Computed values

ZrO2 (polar orthorhombic, No. 29) doped with Al and Ta on 6.25% and 6.25% of the cation sites respectively (coherently strained (001) film, -2% biaxial, disorder represented by one Zr28Al2Ta2O64 quasirandom cell, single ferroelectric domain, 1-axis long, 3-axis parallel to the fluorite-referenced polarization) was studied in r²SCAN (remark: not checked against measurements), where its e31 equals -1.69 C m⁻², its e32 equals -2.13 C m⁻², its e15 equals -0.30 C m⁻² and its e24 equals 0.66 C m⁻².
boron-doped wurtzite GaN (16.7% of cation sites) ((0001) film, 0% biaxial strain, one Ga40B8N48 SQS, single-domain) was studied in r2SCAN+rVV10 (remark: not checked against measurements), where its e31 equals -0.41 C m⁻², its e15 equals -0.22 C m⁻² and its e31,f equals -0.40 C m⁻².
Within r2SCAN+rVV10, polar orthorhombic (Pca21) ZrO2 with Sr on 3.12% of the cation sites and compensating vacancies on 1.56% of the O sites (coherently strained (001) film, -3% biaxial, disorder represented by one Zr31SrO63 quasirandom cell, single ferroelectric domain, 1-axis long, 3-axis parallel to the fluorite-referenced polarization) (remark: not checked against measurements) is found to have an e31 of -0.56 C m⁻², an e32 of -2.35 C m⁻², an e15 of 0.00 C m⁻² and an e24 of 0.79 C m⁻².
Within GGA-PBEsol, Hf0.5Zr0.5O2 (polar orthorhombic, No. 29) doped with Ga and Ta on 12.5% and 12.5% of the cation sites respectively (σ = 0, Hf12Zr12Ga4Ta4O64 SQS (one configuration), monodomain, direction 1 = longest axis, direction 3 = +P defined from the fluorite structure) (remark: not checked against measurements) is found to have an e31 of -3.20 C m⁻², an e32 of -2.15 C m⁻², an e15 of -0.49 C m⁻² and an e24 of 0.88 C m⁻².
polar orthorhombic (space group No. 29) ZrO2 co-substituted with La (12.5% of cation sites) and Ti (6.25% of cation sites) plus compensating O-site vacancies (3.12% of O sites) (σ = 0, Zr26La4Ti2O62 SQS (one configuration), monodomain, direction 1 = longest axis, direction 3 = +P defined from the fluorite structure) was studied in r2SCAN+rVV10 (remark: not checked against measurements; the polar phase is strongly distorted), where its e31 equals 1.78 C m⁻², its e32 equals -0.67 C m⁻², its e15 equals 0.50 C m⁻² and its e24 equals 1.42 C m⁻².
Hf0.5Zr0.5O2 (polar orthorhombic, No. 29) doped with La and P on 6.25% and 6.25% of the cation sites respectively (σ = 0, Hf14Zr14La2P2O64 SQS (one configuration), monodomain, direction 1 = longest axis, direction 3 = +P defined from the fluorite structure) was studied in HSE06 (remark: not checked against measurements; the polar phase is strongly distorted; a more distorted form of the stress-free polar phase is lower), where its e31 equals 2.02 C m⁻², its e32 equals -3.28 C m⁻², its e15 equals 0.12 C m⁻² and its e24 equals 0.26 C m⁻².
Within LDA, polar orthorhombic (Pca21) ZrO2 with N on 3.12% of the anion sites and compensating vacancies on 1.56% of the O sites (monodomain (001) epilayer, biaxial strain ε∥ = -2%, Zr32O61N2 cell, longest lattice axis as 1, direction of P from the fluorite parent as 3) (remark: not checked against measurements) is found to have an e31 of -0.25 C m⁻², an e32 of -1.71 C m⁻², an e15 of 0.06 C m⁻² and an e24 of 0.90 C m⁻².
wurtzite ZnO with Sc on 4.17% of the cation sites and compensating vacancies on 2.08% of the cation sites (stress-free, one quasi-random Zn45Sc2O48 cell, single domain) was studied in r²SCAN (remark: not checked against measurements), where its e31 equals -0.46 C m⁻², its e15 equals -0.47 C m⁻² and its e31,f equals -1.94 C m⁻².
Within r²SCAN, polar orthorhombic (Pca21) Hf0.5Zr0.5O2 with Ba on 3.12% of the cation sites and compensating vacancies on 1.56% of the O sites (coherently strained (001) film, -3% biaxial, disorder represented by one Zr16Hf15BaO63 quasirandom cell, single ferroelectric domain, 1-axis long, 3-axis parallel to the fluorite-referenced polarization) (remark: not checked against measurements) is found to have an e31 of -0.70 C m⁻², an e32 of -1.91 C m⁻², an e15 of -0.02 C m⁻² and an e24 of 0.79 C m⁻².
polar orthorhombic (Pca21) ZrO2 with Y on 6.25% of the cation sites and compensating vacancies on 1.56% of the O sites ((001) film at -3% biaxial strain, one quasi-random Zr30Y2O63 cell, single domain, axis 1 the long one and 3 along the polarization as counted from fluorite) was studied in GGA-PBEsol (remark: not checked against measurements), where its e31 equals -0.01 C m⁻², its e32 equals -2.09 C m⁻², its e15 equals 0.11 C m⁻² and its e24 equals 0.96 C m⁻².
Within r²SCAN, polar orthorhombic (Pca21) Hf0.5Zr0.5O2 with Lu on 12.5% of the cation sites and compensating vacancies on 3.12% of the O sites (stress-free, one quasi-random Hf14Zr14Lu4O62 cell, single domain, axis 1 the long one and 3 along the polarization as counted from fluorite) (remark: not checked against measurements) is found to have an e31 of -0.14 C m⁻², an e32 of -1.05 C m⁻², an e15 of 0.16 C m⁻² and an e24 of 0.72 C m⁻².
Within r2SCAN+rVV10, polar orthorhombic (space group No. 29) ZrO2 co-substituted with La (6.25% of cation sites) and Gd (6.25% of cation sites) plus compensating O-site vacancies (3.12% of O sites) (σ = 0, Zr28La2Gd2O62 SQS (one configuration), monodomain, direction 1 = longest axis, direction 3 = +P defined from the fluorite structure) (remark: not checked against measurements; the polar phase is strongly distorted) is found to have an e31 of 1.47 C m⁻², an e32 of -0.76 C m⁻², an e15 of 0.26 C m⁻² and an e24 of 1.06 C m⁻².
polar orthorhombic (Pca21) ZrO2 with La on 6.25% of the cation sites and compensating vacancies on 1.56% of the O sites (coherently strained (001) film, -2% biaxial, disorder represented by one Zr30La2O63 quasirandom cell, single ferroelectric domain, 1-axis long, 3-axis parallel to the fluorite-referenced polarization) was studied in r²SCAN (remark: not checked against measurements), where its e31 equals -1.06 C m⁻², its e32 equals -2.09 C m⁻², its e15 equals -0.09 C m⁻² and its e24 equals 0.83 C m⁻².
Within GGA-PBEsol, wurtzite Al0.67Sc0.33N alloyed with Mg and Ti at 8.33% and 8.33% of the cation sites, respectively (zero stress, one Al24Sc16Ti4Mg4N48 special quasirandom structure (SQS), single-domain) (remark: not checked against measurements) is found to have an e31 of -0.86 C m⁻², an e15 of -0.14 C m⁻² and an e31,f of -6.74 C m⁻².
polar orthorhombic (Pca21) Hf0.5Zr0.5O2 with Cd on 9.38% of the cation sites and compensating vacancies on 4.69% of the O sites (σ = 0, Zr15Hf14Cd3O61 SQS (one configuration), monodomain, direction 1 = longest axis, direction 3 = +P defined from the fluorite structure) was studied in r2SCAN+rVV10 (remark: not checked against measurements; the polar phase is strongly distorted; a more distorted form of the stress-free polar phase is lower), where its e31 equals 0.25 C m⁻², its e32 equals -0.62 C m⁻², its e15 equals 0.47 C m⁻² and its e24 equals 1.31 C m⁻².
Within GGA-PBEsol, polar orthorhombic (Pca21) ZrO2 with Y on 12.5% of the cation sites and compensating vacancies on 3.12% of the O sites ((111) film at +2% biaxial strain, one quasi-random Zr28Y4O62 cell, single domain, axis 1 the long one and 3 along the polarization as counted from fluorite) (remark: not checked against measurements; the polar phase is strongly distorted; a more distorted form of the stress-free polar phase is lower) is found to have an e31 of -0.64 C m⁻², an e32 of -1.46 C m⁻², an e15 of 0.03 C m⁻² and an e24 of 0.94 C m⁻².
Within LDA, polar orthorhombic (Pca21) Hf0.5Zr0.5O2 with Si on 9.38% of the cation sites (σ = 0, Zr15Hf14Si3O64 SQS (one configuration), monodomain, direction 1 = longest axis, direction 3 = +P defined from the fluorite structure) (remark: not checked against measurements) is found to have an e31 of -1.66 C m⁻², an e32 of -1.48 C m⁻², an e15 of -0.27 C m⁻² and an e24 of 0.97 C m⁻².
polar orthorhombic (Pca21) Hf0.5Zr0.5O2 with La on 6.25% of the cation sites and compensating vacancies on 1.56% of the O sites (coherently strained (001) film, -3% biaxial, disorder represented by one Hf15Zr15La2O63 quasirandom cell, single ferroelectric domain, 1-axis long, 3-axis parallel to the fluorite-referenced polarization) was studied in r2SCAN+rVV10 (remark: not checked against measurements), where its e31 equals -0.52 C m⁻², its e32 equals -1.65 C m⁻², its e15 equals 0.03 C m⁻² and its e24 equals 0.77 C m⁻².
Within r²SCAN, GaN (wurtzite), Hf content 18.8% of cation sites, compensating cation vacancies 6.25% of cation sites (zero stress, one Ga36Hf9N48 special quasirandom structure (SQS), single-domain) (remark: not checked against measurements) is found to have an e31 of -0.37 C m⁻², an e15 of -0.25 C m⁻² and an e31,f of -0.80 C m⁻².
wurtzite GaN alloyed with Ca and Si at 16.7% and 16.7% of the cation sites, respectively ((0001) film, -2% biaxial strain, one Ga32Ca8Si8N48 SQS, single-domain) was studied in r2SCAN+rVV10 (remark: not checked against measurements), where its e31 equals -0.65 C m⁻², its e15 equals -0.46 C m⁻² and its e31,f equals -0.77 C m⁻².
polar orthorhombic (Pca21) HfO2 with Sr on 3.12% of the cation sites and compensating vacancies on 1.56% of the O sites (coherently strained (111) film, +3% biaxial, disorder represented by one Hf31SrO63 quasirandom cell, single ferroelectric domain, 1-axis long, 3-axis parallel to the fluorite-referenced polarization) was studied in r2SCAN+rVV10 (remark: not checked against measurements), where its e31 equals -3.32 C m⁻², its e32 equals -2.13 C m⁻², its e15 equals -0.64 C m⁻² and its e24 equals 0.50 C m⁻².
Within r2SCAN+rVV10, polar orthorhombic (Pca21) ZrO2 with Tm on 12.5% of the cation sites and compensating vacancies on 3.12% of the O sites (σ = 0, Zr28Tm4O62 SQS (one configuration), monodomain, direction 1 = longest axis, direction 3 = +P defined from the fluorite structure) (remark: not checked against measurements) is found to have an e31 of 0.10 C m⁻², an e32 of -0.98 C m⁻², an e15 of 0.15 C m⁻² and an e24 of 0.89 C m⁻².
Within GGA-PBEsol, polar orthorhombic (Pca21) ZrO2 with La on 12.5% of the cation sites and compensating vacancies on 3.12% of the O sites, with the dopants filling adjacent cation planes in turn, normal to the polar phase's b axis (fully relaxed (zero stress), Zr28La4O62 supercell, single ferroelectric domain, Voigt axes 1 ∥ long lattice vector and 3 ∥ P counted from fluorite) (remark: not checked against measurements; linear only in small strains) is found to have an e31 of -0.39 C m⁻², an e32 of -1.44 C m⁻², an e15 of -0.32 C m⁻² and an e24 of 0.57 C m⁻².
polar orthorhombic (space group No. 29) ZrO2 co-substituted with Al (3.12% of cation sites) and Ga (3.12% of cation sites) plus compensating O-site vacancies (1.56% of O sites) (σ = 0, Zr30AlGaO63 SQS (one configuration), monodomain, direction 1 = longest axis, direction 3 = +P defined from the fluorite structure) was studied in LDA (remark: not checked against measurements), where its e31 equals -1.01 C m⁻², its e32 equals -1.88 C m⁻², its e15 equals -0.27 C m⁻² and its e24 equals 1.07 C m⁻².